First-principles data

Tl2Ca3Cl8 in C2/m was studied in r2SCAN+rVV10, where its mean Bader basin volume (Tl) equals 33.0 Å³, its mean Bader basin volume (Ca) equals 13.1 Å³ and its mean Bader basin volume (Cl) equals 35.0 Å³. Within r²SCAN, skutterudite-type NiSb3 is found to have a mean Bader basin volume (Ni) of 14.2 Å³ and a mean Bader basin volume (Sb) of 27.4 Å³. Within r²SCAN, orthorhombic HfCuGe in Pnma is found to have a mean Bader basin volume (Hf) of 14.5 Å³, a mean Bader basin volume (Cu) of 13.7 Å³ and a mean Bader basin volume (Ge) of 18.9 Å³. cubic Cs2AgScCl6 in Fm-3m was studied in r2SCAN+rVV10, where its mean Bader basin volume (Cs) equals 36.3 Å³, its mean Bader basin volume (Ag) equals 18.5 Å³, its mean Bader basin volume (Sc) equals 9.6 Å³ and its mean Bader basin volume (Cl) equals 29.8 Å³. Within r²SCAN, Rb2AgPdF6 in Fm-3m is found to have a mean Bader basin volume (Rb) of 24.6 Å³, a mean Bader basin volume (Ag) of 15.9 Å³, a mean Bader basin volume (Pd) of 12.7 Å³ and a mean Bader basin volume (F) of 14.2 Å³. Within r2SCAN+rVV10, monoclinic RbK3Na2I6 in C2/m is found to have a mean Bader basin volume (Rb) of 28.3 Å³, a mean Bader basin volume (K) of 22.9 Å³, a mean Bader basin volume (Na) of 11.1 Å³ and a mean Bader basin volume (I) of 61.1 Å³. Within r²SCAN, orthorhombic Mg14MnBi in Amm2 is found to have a mean Bader basin volume (Mg) of 17.5 Å³, a mean Bader basin volume (Mn) of 49.4 Å³ and a mean Bader basin volume (Bi) of 47.5 Å³. Within r²SCAN, monoclinic Sc8As4S3 in C2/m is found to have a mean Bader basin volume (Sc) of 13.1 Å³, a mean Bader basin volume (As) of 29.6 Å³ and a mean Bader basin volume (S) of 26.3 Å³. La2FeC2 in C2/m was studied in r²SCAN, where its mean Bader basin volume (La) equals 22.2 Å³, its mean Bader basin volume (Fe) equals 15.2 Å³ and its mean Bader basin volume (C) equals 15.8 Å³. monoclinic Cs2Rb3KBr6 in C2/m was studied in r2SCAN+rVV10, where its mean Bader basin volume (Cs) equals 39.8 Å³, its mean Bader basin volume (Rb) equals 29.9 Å³, its mean Bader basin volume (K) equals 24.0 Å³ and its mean Bader basin volume (Br) equals 49.0 Å³. Within r²SCAN, monoclinic Ca4AgAu2 in Cm is found to have a mean Bader basin volume (Ca) of 17.4 Å³, a mean Bader basin volume (Ag) of 44.3 Å³ and a mean Bader basin volume (Au) of 43.5 Å³. Within r²SCAN, InNpO4(OH)2 in P-1 is found to have a mean Bader basin volume (In) of 11.7 Å³, a mean Bader basin volume (Np) of 13.5 Å³, a mean Bader basin volume (O) of 14.5 Å³ and a mean Bader basin volume (H) of 2.3 Å³. Within r²SCAN, orthorhombic LaCuP2 in Fmm2 is found to have a mean Bader basin volume (La) of 20.6 Å³, a mean Bader basin volume (Cu) of 12.1 Å³ and a mean Bader basin volume (P) of 21.9 Å³. Cu2RhSn in P4/mmm was studied in r²SCAN, where its mean Bader basin volume (Cu) equals 12.1 Å³, its mean Bader basin volume (Rh) equals 16.9 Å³ and its mean Bader basin volume (Sn) equals 15.9 Å³. Within r²SCAN, monoclinic K2UTiS6 in Cm is found to have a mean Bader basin volume (K) of 20.8 Å³, a mean Bader basin volume (U) of 17.3 Å³, a mean Bader basin volume (Ti) of 9.1 Å³ and a mean Bader basin volume (S) of 29.2 Å³. Within r2SCAN+rVV10, monoclinic Cs3AcBi2Se6 in C2/m is found to have a mean Bader basin volume (Cs) of 38.6 Å³, a mean Bader basin volume (Bi) of 24.6 Å³, a mean Bader basin volume (Ac) of 26.2 Å³ and a mean Bader basin volume (Se) of 38.2 Å³. Within r²SCAN, monoclinic K2Pt(CN)4Cl2 in P21/c is found to have a mean Bader basin volume (K) of 21.1 Å³, a mean Bader basin volume (Pt) of 14.3 Å³, a mean Bader basin volume (C) of 10.8 Å³, a mean Bader basin volume (N) of 22.4 Å³ and a mean Bader basin volume (Cl) of 33.6 Å³. monoclinic La6TeSe3S2 in C2/m was studied in r2SCAN+rVV10, where its mean Bader basin volume (La) equals 23.5 Å³, its mean Bader basin volume (Te) equals 38.7 Å³, its mean Bader basin volume (Se) equals 33.0 Å³ and its mean Bader basin volume (S) equals 29.1 Å³. Within r2SCAN+rVV10, monoclinic HfNbS4 in C2/m is found to have a mean Bader basin volume (Hf) of 11.9 Å³, a mean Bader basin volume (Nb) of 12.3 Å³ and a mean Bader basin volume (S) of 25.1 Å³. CmIr2 in Fd-3m was studied in r²SCAN, where its mean Bader basin volume (Cm) equals 17.6 Å³ and its mean Bader basin volume (Ir) equals 18.5 Å³. Within r²SCAN, monoclinic Sc4Ag2In5 in P2/m is found to have a mean Bader basin volume (Sc) of 12.9 Å³, a mean Bader basin volume (Ag) of 24.2 Å³ and a mean Bader basin volume (In) of 28.1 Å³. LaSF in P4/nmm was studied in r²SCAN, where its mean Bader basin volume (La) equals 18.8 Å³, its mean Bader basin volume (S) equals 26.4 Å³ and its mean Bader basin volume (F) equals 12.2 Å³. Within r²SCAN, monoclinic Cr2FePd8 in C2/m is found to have a mean Bader basin volume (Cr) of 10.8 Å³, a mean Bader basin volume (Fe) of 10.9 Å³ and a mean Bader basin volume (Pd) of 16.0 Å³. Within r²SCAN, orthorhombic ordered V3Sn0.75Si0.25 in Pmmm is found to have a mean Bader basin volume (V) of 12.5 Å³, a mean Bader basin volume (Sn) of 22.2 Å³ and a mean Bader basin volume (Si) of 18.2 Å³.